{"formula": "Au2Zn", "sg": "Fd-3m", "case": "on the lattice of Au2Pb", "xc": "DFT (PBE)", "theoretical bandgap [eV]": 0.00}
{"formula": "CoPd", "sg": "Pmm2, orthorhombic", "case": "FM", "xc": "DFT (PBEsol)", "mean atomic volume [Å³/atom]": 12.7}
{"formula": "Ge2Sc2Te5", "sg": "P-3m1, trigonal", "xc": "rev-vdW-DF2", "mean atomic volume [Å³/atom]": 29.2}
{"formula": "CoAl3", "sg": "Pm-3m, cubic", "xc": "DFT (PBEsol)", "mean atomic volume [Å³/atom]": 13.3}
{"formula": "MnMoGe2", "sg": "P2_1, monoclinic", "case": "+1% (001) biaxial strain", "xc": "MACE-MPA-0 (machine-learned potential)", "mean atomic volume [Å³/atom]": 15.1}
{"formula": "NbMoN2", "sg": "P-3m1", "xc": "MACE-MPA-0 (machine-learned potential)", "mean atomic volume [Å³/atom]": 10.5}
{"formula": "In2AuGaP4", "sg": "Pmm2, orthorhombic", "case": "+2.4% (100) biaxial strain", "xc": "DFT (PBEsol)", "a-axis lattice constant [angstrom]": 3.952, "lattice constant b [angstrom]": 8.399, "cell length c [angstrom]": 5.643, "ρ [g cm⁻³]": 5.498, "nearest-neighbor distance averaged over all atoms [angstrom]": 2.427, "shortest center-to-vertex distance in the Ga coordination polyhedron [angstrom]": 2.392}
{"formula": "Hf2SiO", "sg": "R-3m, rhombohedral", "xc": "DFT (PBEsol)", "mean atomic volume [Å³/atom]": 15.0}